Simulation summary

When Sb₄S₂TeSeI₄ (No. 6) (superlattice period 1 + 1) is calculated with PBE+D3(BJ), the average bond length from Se to its 3 closest atoms is 2.750 Å and the average bond length from Te to its 3 closest atoms is 2.912 Å.